* V2O5 in C2/m, Cl substituting for O (3-fold site), 1 in 20: PBEsol substitution energy 2.3 eV
* Co₂Pt₃Cu in P4/mmm: EAM (force field) volume 13 Å³ per atom
* RhSi2 in Cmce: HSE06 (remark: doubtful) density of states within about 0.4 eV of the Fermi level 0.265 states/eV per atom
* Rh₄CuAl₃ in Pmmm, neutral copper-on-aluminum antisite defect (14-fold site), 32-atom cell: BEEF-vdW density of states within about 0.4 eV of the Fermi level 0.476 states/eV per atom
* Zr₂TiPdTe₈, neutral tellurium monovacancy (site 6 of 8) in a sheet, 36-atom cell, from the pure elements: r²SCAN+D3(BJ) formation energy 2.3 eV
* TaW₆Mo in Cmmm: rev-vdW-DF2 density of states within about 0.4 eV of the Fermi level 0.421 states/eV per atom
* AlB₃PSbAs₂ in Cm: PET-MAD-S 1.6 (machine-learned potential) formation energy 0.1 eV per atom
* Hf₂Ti₃Rh in R-3m, neutral titanium monovacancy, 24-atom cell, from the pure elements: optPBE-vdW (remark: doubtful: it includes the strain energy of another functional's geometry) formation energy 2.0 eV
* La₅Y₃Sb₈ in R-3m, hafnium on the yttrium site, 1 in 6: MACE-MPA-0+D3(BJ) (machine-learned potential) substitution energy 1.5 eV
* ordered Mg₀.₅Hg₀.₅SiAs₂ in I-4, gallium on the silicon site (site 2 of 2), 1 in 16: PET-MAD-S 1.6 (machine-learned potential) substitution energy -0.4 eV
* Pd₃Te in I-4: WC density of states within about 0.4 eV of the Fermi level 0.445 states/eV per atom
* ordered ZrTa₀.₅Nb₀.₅Ge in Immm: LDA density of states within about 0.4 eV of the Fermi level 0.523 states/eV per atom
* Ti₂Cu₃Al₃ in Pmmm: r2SCAN lattice constant a 3.840 Å, lattice constant b 3.914 Å, lattice constant c 7.509 Å
* IrAl₃ in P4₂/mnm: LDA (remark: doubtful: it includes the strain energy of another functional's geometry) formation energy -0.6 eV per atom
* TiW₂NbO₈ (010) surface in Cmmm, 10.3 Å film: HSE06 (remark: doubtful: it includes the strain energy of another functional's geometry) surface energy 1.2 J/m²
* In₃Sn (111) surface in Pm-3m, 5.4 Å film: PBEsol (remark: doubtful) density of states within about 0.2 eV of the Fermi level 0.428 states/eV per atom
* GdBiO4 in P21/c, (001) surface, 7.7 Å film: PBEsol surface energy 1.1 J/m²
* AgCrP2S6 in P2/c, sheet, 2 layers: HSE06 (remark: not the ground state) electron effective mass 1.00 electron masses
* ordered Ta₀.₅Nb₀.₅SiP in P4mm, carbon on the phosphorus site (next to 4 Nb, 4 P and 1 Ta), 1 in 16: PBEsol density of states within about 0.4 eV of the Fermi level 0.235 states/eV per atom
* ScPdGa in P-6m2, neutral Sc-on-Ga antisite, 36-atom cell, from the pure elements: HSE06 (remark: doubtful: it includes the strain energy of another functional's geometry) formation energy 1.3 eV
* MgH₂OCl₂ (100) surface in Pnma, 8.8 Å film: HSE06 ionization energy 8.2 eV
* V₂Se₃ (100) surface in P-1, 12.3 Å film: r2SCAN (remark: not the ground state) density of states within about 0.2 eV of the Fermi level 0.311 states/eV per atom, spin polarisation near the Fermi level 100 %, largest spin moment on one atom 2.181 μB
* ordered Ga₀.₇₅Al₀.₂₅P₀.₅Sb₀.₅ in Pmm2: r²SCAN+D3(BJ) formation energy -0.3 eV per atom
* ordered Ga₀.₂Al₀.₈P₀.₈As₀.₂ (010) surface in Cm, 3.9 Å film: TM calculated smallest direct gap 2.374 eV